formula, space group, system, method, remark, result
LaCu2Si2, I4/mmm, -, RPBE + Boltzmann transport, the same calculation in r2SCAN missed its lab check, phonon-limited resistivity at 673 K (along a) 30.7 μΩ cm; phonon-limited resistivity at 673 K (along c) 29.7 μΩ cm; phonon-limited resistivity at 673 K (averaged over directions) 30.4 μΩ cm
amorphous In-Ga-Zn oxide (In:Ga:Zn = 3:2:1), -, "In atom (bonded to 5 O; 3.55 Å from the defect) at an O vacancy (charge +2; the missing O was bonded to 1 In and 2 Ga; nearest metals Ga at 1.7 Å, In at 2.3 Å, Ga at 2.9 Å, Ga at 3.0 Å and In at 3.5 Å)", r²SCAN, "such values missed their lab check, which had only other elements; a learned potential made the glass", quadrupole coupling C_Q of ¹¹⁵In -299 MHz; field-gradient asymmetry η 0.18
vacant O site in amorphous Sn–Zn oxide (Sn:Zn = 2:1), -, mean of the values at the individual sites, DD-PBE0, "a learned potential made the glass; leaves out levels buried in the valence band, so may be too shallow; some of its traps are shallow in r2SCAN, and may ionise in a larger cell", filled Kohn-Sham defect level relative to the conduction band minimum (charge 0) -1.70 eV
fluorinated m-HfO2(-111) with 18.3 F/nm², -, "etch step *HfF4 + *O + HF(g) + HF(g) → *HfF4-F + *O-H + HF(g) (HF splitting its H-F bond over HfF4 and O, with a second HF as the proton's relay), Hf site, CN = 7, starting bonds (Å): O 1.96/1.98/2.22, F 2.01/2.05/2.14/2.34, cell 1.31 nm²", rev-vdW-DF2//r²SCAN+rVV10, "not checked against measurements; the product is barely a minimum; the surface is metastable, as it has a lower form", reverse barrier (from the adsorbed products) 0.00 eV